acetic acid adsorbed on amorphous SiO2 with 2.1 OSiMe3 and 2.1 OH per nm², coverage 0.69 per nm², intact by r²SCAN+rVV10 (remark: one small patch, and a learned potential made the glass; the surface is metastable, as it has a lower form; at best metastable, as a reacted form is lower in r2SCAN+rVV10) => shortest hydrogen bond (O-H···O, from the surface's H to the acceptor) 1.78 Å, largest change in C-O bond length on adsorption -0.025 Å, largest change in O-H bond length on adsorption 0.013 Å, largest change in C-C bond length on adsorption -0.002 Å